First-principles data

GaHf2NbO8 (I-42m), (001) surface plane / PBEsol / surface energy: 1.06 J/m²
ScPtBe (Cmcm), (130) surface plane / r2SCAN / work function: 3.75 eV
ZnGa4Se5 (P-3m1) / HSE06+D3 / electronic permittivity: 6.77 / lowest optical vibration at Γ: 12 cm⁻¹ / highest vibration at Γ, with the longitudinal shift: 312 cm⁻¹
antifluorite Li2S (Fm-3m), temperature: 300, grain: 20, mass of: S, mass: 16.0 / Boltzmann equation in the hybrid HSE06, with S's mass set to 16 / mean lattice thermal conductivity at 300 K by the Boltzmann equation in HSE06, with one element's mass changed: 14.50 W/(m K) / lattice thermal conductivity in its best direction at 300 K by the Boltzmann equation in HSE06, with one element's mass changed: 14.50 W/(m K) / lattice thermal conductivity in its worst direction at 300 K by the Boltzmann equation in HSE06, with one element's mass changed: 14.50 W/(m K) / ratio of the best direction's lattice thermal conductivity to the worst's at 300 K by the Boltzmann equation in HSE06, with one element's mass changed: 1.00 / mean lattice thermal conductivity with one isotope of each element at 300 K by the Boltzmann equation in HSE06, with one element's mass changed: 15.37 W/(m K) / mean width of the phonons, as a share of their frequency, at 300 K by the Boltzmann equation in HSE06, with one element's mass changed: 1.51 %
Ca3YO4 (R-3m) / r2SCAN / shear modulus: 85 GPa / Young's modulus: 208 GPa
TlBi2 (P6/mmm) / optB86b-vdW / net moment: 0.00 μB per atom
LiSc2O3 (C2/m) / r2SCAN, harmonic / lowest optical phonon at Γ (negative if imaginary) by r2SCAN: 210 cm⁻¹ / highest phonon at Γ without the LO shift by r2SCAN: 508 cm⁻¹ / lowest phonon among the waves that double the cell (negative if imaginary) by r2SCAN: 97 cm⁻¹ / most imaginary phonon (negative, or 0 if there is none) by r2SCAN: 0 cm⁻¹ / top of the phonon spectrum by r2SCAN: 552 cm⁻¹ / mean phonon frequency by r2SCAN: 335 cm⁻¹
NaSc2ZrO2N2 (R-3m) / PBEsol / bulk modulus: 153 GPa
Mg4NiO5 (R-3m), temperature: 300 / r2SCAN+U / share of the heat-carrying phonons' scattering that is by four-phonon collisions at 300 K by the Boltzmann equation in r2SCAN+U: 8.2 % / free path beyond which half of the heat is carried at 300 K by the Boltzmann equation in r2SCAN+U: 18.0 nm
Ag2MgSiTe4 (I-42m), temperature: 300 / r2SCAN / lattice thermal conductivity in its best direction at 300 K by the Boltzmann equation in r2SCAN: 1.28 W/(m K) / mean lattice thermal conductivity with one isotope of each element at 300 K by the Boltzmann equation in r2SCAN: 1.18 W/(m K) / share of the heat-carrying phonons' scattering that is by four-phonon collisions in r2SCAN at 300 K: 25 % / free path beyond which half of the heat is carried at 300 K by the Boltzmann equation in r2SCAN: 26.5 nm / lattice thermal conductivity along a at 300 K by the Boltzmann equation in r2SCAN: 1.28 W/(m K) / lattice thermal conductivity along b at 300 K by the Boltzmann equation in r2SCAN: 1.28 W/(m K)
SrO3 (Aea2) / Boltzmann equation in r2SCAN / share of the lattice thermal conductivity that is tunnelling between modes at 300 K by the Boltzmann equation in r2SCAN: 11.37 % / ratio of the lattice thermal conductivity in r2SCAN at 300 K in the best direction to that in the worst: 1.2 / lattice thermal conductivity in r2SCAN at 300 K in the worst direction: 2.20 W/(m K) / mean width of the phonons, as a share of their frequency, in r2SCAN at 300 K: 7.7 % / mean lattice thermal conductivity at 300 K by the Boltzmann equation in r2SCAN: 2.45 W/(m K)
ordered FeGa0.25Al0.75 (Pmmm), (112) surface plane / r2SCAN / surface energy: 1.54 J/m²
LiBe2AlS4 (Pc) / r2SCAN / electronic permittivity by r2SCAN: 4.52
LaSm3O4Te2 (P4mm), temperature: 300 / Boltzmann equation in r2SCAN / mean lattice thermal conductivity in r2SCAN at 300 K: 5.4 W/(m K) / lattice thermal conductivity in its worst direction at 300 K by the Boltzmann equation in r2SCAN: 1.95 W/(m K) / ratio of the best direction's lattice thermal conductivity to the worst's at 300 K by the Boltzmann equation in r2SCAN: 3.64 / mean width of the phonons, as a share of their frequency, at 300 K by the Boltzmann equation in r2SCAN: 1.64 % / share of the lattice thermal conductivity that is tunnelling between modes at 300 K by the Boltzmann equation in r2SCAN: 3.29 %
La4TiV4O15 (C2/c) / r2SCAN / bulk modulus: 186 GPa
YSc2Zr (R-3m) / PBEsol / bulk modulus: 57 GPa
FeCrO3 (R3c), temperature: 300 / HSE06 (remark: without scattering by spins) / lattice thermal conductivity in its best direction at 300 K by the Boltzmann equation in HSE06: 21.82 W/(m K) / mean lattice thermal conductivity with one isotope of each element at 300 K by the Boltzmann equation in HSE06: 20.60 W/(m K) / lattice thermal conductivity along a at 300 K by the Boltzmann equation in HSE06: 19.86 W/(m K) / lattice thermal conductivity along b at 300 K by the Boltzmann equation in HSE06: 19.86 W/(m K) / lattice thermal conductivity along c at 300 K by the Boltzmann equation in HSE06: 21.82 W/(m K)
aluminum antimonide (Pm-3n) / r2SCAN / calculated band gap: 0.96 eV [measured: AlSb (phase not stated): band gap = 1.6 eV (indirect, approximate absorption edge, optical absorption)]
CaZn2Si4As6 (P3) / r2SCAN / volume: 24.4 Å³ per atom
Tl8Al6Si6O24ClF (P23), temperature: 300 / Boltzmann equation in the hybrid HSE06 / mean lattice thermal conductivity at 300 K by the Boltzmann equation in HSE06: 1.18 W/(m K) / lattice thermal conductivity in its worst direction at 300 K by the Boltzmann equation in HSE06: 1.18 W/(m K) / ratio of the best direction's lattice thermal conductivity to the worst's at 300 K by the Boltzmann equation in HSE06: 1.00 / mean width of the phonons, as a share of their frequency, in HSE06 at 300 K: 7.6 % / share of the lattice thermal conductivity that is tunnelling between modes in HSE06 at 300 K: 52 %
CsCu3S2 (P-3m1), temperature: 300 / r2SCAN / lattice thermal conductivity in its best direction at 300 K by the Boltzmann equation in r2SCAN: 1.56 W/(m K) / mean lattice thermal conductivity with one isotope of each element at 300 K by the Boltzmann equation in r2SCAN: 1.42 W/(m K) / share of the heat-carrying phonons' scattering that is by four-phonon collisions at 300 K by the Boltzmann equation in r2SCAN: 18.3 % / free path beyond which half of the heat is carried at 300 K by the Boltzmann equation in r2SCAN: 8.2 nm / lattice thermal conductivity along a at 300 K by the Boltzmann equation in r2SCAN: 1.56 W/(m K) / lattice thermal conductivity along b at 300 K by the Boltzmann equation in r2SCAN: 1.56 W/(m K)
vaterite lutetium borate (C2/c), temperature: 300, mass of: O, mass: 4.0 / Boltzmann equation in r2SCAN, with O's mass set to 4 / mean lattice thermal conductivity at 300 K by the Boltzmann equation in r2SCAN, with one element's mass changed: 7.42 W/(m K) / lattice thermal conductivity in its best direction at 300 K by the Boltzmann equation in r2SCAN, with one element's mass changed: 9.11 W/(m K) / lattice thermal conductivity in its worst direction at 300 K by the Boltzmann equation in r2SCAN, with one element's mass changed: 6.26 W/(m K) / ratio of the best direction's lattice thermal conductivity to the worst's at 300 K by the Boltzmann equation in r2SCAN, with one element's mass changed: 1.46 / mean lattice thermal conductivity with one isotope of each element at 300 K by the Boltzmann equation in r2SCAN, with one element's mass changed: 7.44 W/(m K) / mean width of the phonons, as a share of their frequency, at 300 K by the Boltzmann equation in r2SCAN, with one element's mass changed: 2.11 %
ZnGeTeO6 (P312) / r2SCAN / shear modulus: 67 GPa / Young's modulus: 175 GPa
CaSc4B4ON2 (P3m1) / r2SCAN / density: 3.83 g/cm³ / energy above competing phases: 63 meV/atom / cohesive energy: 6.27 eV/atom / states at Fermi level: 0.13 per eV per atom